First-principles data

Calculations on Cl on C's site next to interstitial N in 4H-SiC (space group P63mc) (4H polytype, charge -1, spin 1/2, on the hexagonal site of C, about Cs symmetry, nucleus: Si with 3 C at 1.90 Å, 1 Cl at 1.94 Å and 3 Si at 2.51 Å, with the most spin) with HSE06 (remark: the isotropic part lacks core polarization) yield a ²⁹Si principal hyperfine coupling constant (smallest in magnitude) of -348 MHz, a ²⁹Si A-tensor principal component of second-largest magnitude of -348 MHz and a silicon-29 hyperfine interaction along the principal axis of strongest coupling of -437 MHz.